First-principles data

PBE+D3(BJ) gives neutral antisite Ga on the P sublattice (Ga_{P}) in Ga2PSb in P3m1 (36-atom supercell) a density of states within about 0.4 eV of the Fermi energy of 0.176 states/eV per atom.
DFT-PBEsol predicts that Ta substituting for W (Ta_{W}) (site 1 of 4) in TiW7 in Cmmm (14.3% Ta substitution) has a density of states within about 0.4 eV of the Fermi energy of 0.663 states/eV per atom.
DFT-PBEsol predicts that Hg substituting for Ga in Li2IrGa in F-43m (1 in 8) has a density of states within about 0.4 eV of the Fermi energy of 0.288 states/eV per atom.
DFT-PBE gives a neutral Ge monovacancy (V_{Ge}) (site 2 of 3) in SnSi3CGe3 in P3m1 (32-atom supercell) a density of states within about 0.4 eV of the Fermi energy of 0.176 states/eV per atom.
DFT (r2SCAN) predicts that Cl substituting for O (Cl_{O}) (site 1 of 3) in BaSrTa2O6 in P4/mmm (1-in-24 replacement) has a density of states within about 0.4 eV of the Fermi energy of 0.254 states/eV per atom.
DFT (r2SCAN) predicts that a neutral La monovacancy (V_{La}) in LaNi2Si in R-3m (32-atom supercell) has a density of states within about 0.4 eV of the Fermi energy of 0.648 states/eV per atom.
PW91 gives hcp Al(10-10) surface (19.7 Å thick) a density of states within about 0.4 eV of the Fermi energy of 0.421 states/eV per atom.
r2SCAN+SOC predicts that Au substituting for Ir (Au_{Ir}) (site 2 of 2) in VIr3 in I4/mmm (1-in-24 replacement) has a density of states within about 0.4 eV of the Fermi energy of 0.731 states/eV per atom.